TiMoCo6 (P-6m2), neutral H interstitial, 24-atom cell, from the pure elements
functional: SevenNet-0 (machine-learned potential)
formation energy E_f: 0.28 eV

SnGe (Pmma), (001) facet, H-capped slab of thickness 18.5 Å
functional: PBE
workfunction: 4.40 eV

Ni2Fe (Pmmm), (110) facet, 6.0 Å thick film
functional: EAM (force field)
E_surf: 1.67 J m-2

HfSSe (P-6m2)
functional: SCAN
DOS within ~0.4 eV of E_F: 0.141 states/eV per atom

TiHfSi4 (Amm2), (010) facet, 3.6 Å thick film
functional: PBE
workfunction: 4.53 eV

AlB2-type hafnium diboride (P6/mmm), boron-site carbon (C_B), substituted fraction x = 1/16
functional: r²SCAN
DOS within ~0.4 eV of E_F: 0.132 states/eV per atom

GeSi2 (C2/c), (001) surface, 9.7 Å film, hydrogen-capped
functional: BLYP
remark: doubtful: it includes the strain energy of another functional's geometry
surface energy γ relative to the bulk crystal and gas-phase H2: 0.052 J m-2

Y2PdNiBi2 (R3m), Au substituting for Ni, 1 in 4
functional: r²SCAN
ΔE_sub: 0.07 eV